Calculations on a Ge vacancy near the interface of SiO2 on Si0.75Ge0.25(001) strained to Si (0.5 Å into the Si0.75Ge0.25 from interface 1, at a site bonded to 1 Ge + 3 Si) with HISS (remark: one site in one model; one charge is only metastable; includes a wider rearrangement of the stack; the same calculation in HSE06 missed its lab check) yield a transition level above valence band of Si0.75Ge0.25 (0/-1) of 1.89 eV.